Computed values

crystal & symmetry & system & functional & remark & result & expt. \\
\hline
hexagonal cadmium hydroxide & - & - & HSE06 hybrid DFT & - & computed minimum vertical gap between the valence and conduction bands 3.85 eV & - \\
Lu2IrIn & P4/mmm & - & r2SCAN+rVV10 & - & magnetic moment per atom 0.00 μB per atom & - \\
Ag2MgGeO4 & I-4 & - & HSE06 hybrid DFT & - & computed band gap 1.97 eV & - \\
hexagonal La2O2S & P-3m1 & - & HSE06 hybrid DFT & - & computed minimum vertical gap between the valence and conduction bands 4.42 eV; computed band gap in the presence of spin-orbit coupling 4.03 eV; volumetric mass density 5.77 g cm⁻³; energy above the convex hull of competing phases -117 meV atom⁻¹ & density = 5.75 g/cm³ (hexagonal) \\
Sm4Cu5P7 & I-42m & - & r2SCAN+rVV10 & 4f moments left out & magnetic moment per atom 0.00 μB per atom & - \\
cubic perovskite ThTaN3 & - & - & r2SCAN+rVV10 & - & bulk modulus 263 GPa & - \\
Mg4VO5 & C2/m & - & r2SCAN+U & - & overpotential for water oxidation to O₂ 1.90 V; ΔG_O* − ΔG_OH* 0.02 eV; free energy of adsorption ΔG_ads of OH -0.75 eV & - \\
InAsSe & Pnma & F interstitial & the study of a defect in DD-RSH-CAM (with r2SCAN+rVV10's lattice and size correction) & - & DD-RSH-CAM donor transition level below the conduction band minimum 0.52 eV; defect acceptor ionization energy EA − EV from DD-RSH-CAM 0.80 eV; min(ET − EV, EC − ET) for the deepest defect level in DD-RSH-CAM 0.52 eV & - \\
CaLa4N4 & I4/m & - & DFT (PBEsol) & - & shear modulus 50 GPa; Young's modulus 125 GPa & - \\
LaGe (lanthanum monogermanide) & Cmcm & (0 2 1) face & r2SCAN meta-GGA & - & H adsorption energy (r2SCAN) -0.47 eV; DFT-r2SCAN NH2 adsorption energy -1.27 eV; difference in adsorption energy (H minus NH2) at the r2SCAN level 0.79 eV & - \\
zinc-blende InAs & F-43m & - & r2SCAN+rVV10 & - & volumetric mass density 5.60 g cm⁻³; energy above the convex hull of competing phases -274 meV atom⁻¹; cohesion energy 3.21 eV atom⁻¹ & density = 5.68 g/cm³ (300 K), cohesive energy = 3.1 eV per atom (298 K) \\
Sr3BiBr3 & Pm-3m & - & r2SCAN+rVV10 & - & bulk modulus 29 GPa & - \\
Ta2V3Ru & R-3m & - & r2SCAN+rVV10 & - & volumetric mass density 11.45 g cm⁻³; energy above the convex hull of competing phases -36 meV atom⁻¹; cohesion energy 6.68 eV atom⁻¹; Fermi-level density of states 0.68 per eV per atom & - \\
Hf2FeSi2 & C2/m & - & r2SCAN+rVV10 & - & largest site-resolved magnetic moment 1.46 Bohr magnetons; μ_0M_s 0.00 T; absolute DOS spin polarization at EF 0.00 %; energy advantage of parallel spin alignment over the best alternative arrangement -66 meV per magnetic atom & - \\
ordered Sc2.5In0.5N2 & R-3m & - & r2SCAN meta-GGA & - & formation energy per atom -1.85 eV atom⁻¹ & - \\
Na2SnBi & Pbcm & - & r2SCAN+rVV10 & - & volume 29.2 Å³/atom & - \\
fluorite-type radium fluoride(1 1 0) surface & - & - & r2SCAN meta-GGA & - & surface energy σ 0.41 J m-2 & - \\
NaV2O4 & C2/c & - & r2SCAN meta-GGA & the magnetic order is undecided & magnetic moment per atom 0.43 μB per atom & - \\
MgMo3S4 & P-1 & - & r2SCAN meta-GGA & - & bulk modulus 93 GPa & - \\
Nb2PdTe6 & C2/m & - & r2SCAN+rVV10 & - & formation energy per atom -0.45 eV atom⁻¹ & - \\
Mn2In2O7 & Fd-3m & (110) surface, on: anion & r2SCAN meta-GGA & - & energy of adsorption Ead of H bound to an anion -1.87 eV & - \\
Pb3UO6 & Pnma & - & r2SCAN meta-GGA & - & volumetric mass density 9.00 g cm⁻³; energy above the convex hull of competing phases -17 meV atom⁻¹; cohesion energy 5.21 eV atom⁻¹ & - \\
Bi2O2(TeO3) & Aem2 & - & r2SCAN+rVV10 & - & bulk modulus 54 GPa & - \\
Ag2CdSiTeSe3 & Cm & Ni incorporated on the Si sublattice & the study of a defect (r2SCAN+rVV10, against HSE06's band edges) & - & ΔHf of the defect at EF = E_VBM + Eg/2 in its most favorable growth limit 1.18 eV & - \\